Computed values

Task: estimate the HSE06 result for the Al-F pair (Al(Si)–F(O)) in alpha-quartz SiO₂ [P3₂21] (most stable geometry for each charge state) (remark: the pair may not be bound; not checked against measurements).
Answer: change in charged-state formation energy at E_F = VBM, q = -2, hydrostatic ΔV/V = -1.5% 44 meV, change in charged-state formation energy at E_F = VBM, q = -2, hydrostatic ΔV/V = +1.5% -54 meV, formation energy at -2% (001) biaxial strain relative to the unstrained crystal, charge state -2, Fermi level at the valence band maximum 113 meV, formation energy at +2% (001) biaxial strain relative to the unstrained crystal, charge state -2, Fermi level at the valence band maximum -178 meV, strain-induced shift in formation energy for the lowest-energy defect orientation, uniaxial stress along [100], -1% strain, q = -2, E_F = E_VBM 5 meV and strain-induced shift in formation energy for the lowest-energy defect orientation, uniaxial stress along [100], +1% strain, q = -2, E_F = E_VBM -86 meV

Q: What does rev-vdW-DF2 give for the band of the bend of OH bonded to two Hf and Mo (the lower in wavenumber of 2 such; 2 modes per cell) at the reacting site after the step N-H* + MoO2Cl2 → N-MoO2Cl* + HCl on m-HfO₂(001), aminated, with bridging NH₂ and bridging OH densities of 3.8 and 3.8 per nm² respectively (1.1 nm² per periodic cell) (remark: not checked against measurements; the product may have lower forms; less sure, as it couples to atoms that were held)?
A: The infrared intensity per cell for polarization perpendicular to the surface is 16 km/mol.